At the r²SCAN+D4 level, Cd3AlGa2Bi3Te3 in Cm (Cm order with 56% unlike pairs) shows an energy relative to the Cm ordering with 67% unlike pairs of -0.191 meV atom⁻¹.
According to mBEEF, CrBi3Se6S2 in C2/m, monoclinic (remark: doubtful: it includes the strain energy of another functional's geometry) has a formation energy of -0.1 eV/atom.
At the PET-OMat-S (machine-learned potential) level, Ti2HfC in P6_3/mmc, hexagonal shows a lowest Γ-point phonon frequency excluding acoustic modes (imaginary reported as negative) of 31.53 cm-1.
At the PBEsol level, CSi4 in I41/amd shows a mean atomic volume of 16 Å^3/atom.
According to r²SCAN, Mg6SnAl in P4/mmm, tetragonal (+0.5% biaxial strain in the (100) plane) has a mean atomic volume of 21 Å^3/atom.
According to PBEsol, Ca2BiInS5 in Cmc2_1, orthorhombic has a hole conductivity effective mass (directional harmonic mean) of 0.616 m_e.
According to r²SCAN, RbMg4PAs2 in P4/mmm, tetragonal (on the lattice of CsMg4PAs2) has a theoretical min. direct gap of 1.908 eV.
According to PBEsol+SOC, TaCo6Ti5 in Cmmm (remark: doubtful) has a magnetic moment per atom of 0.4 μ_B/atom.
According to PET-OMAD-S+D3(BJ) (machine-learned potential), Bi2S2Se in Pnnm has a bulk modulus K of 34 GPa.
At the GAM level, TiSi3NbC5 in P3m1, trigonal (+0.5% uniaxial strain along [0001]) shows a mean atomic volume of 12 Å^3/atom.
According to HSE03, LiCrSe2 in R-3m, rhombohedral has a mean atomic volume of 18 Å^3/atom.
At the PBEsol level, UNiSn2 in P4/nmm (remark: not the ground state) shows a ρ of 10.83 g cm⁻³, a ⟨d_NN⟩ of 2.813 angstrom, an a-axis length of 4.365 angstrom, a unit cell dimension c of 8.597 angstrom and a first-shell ⟨d⟩ at the Sn site of 3.026 angstrom.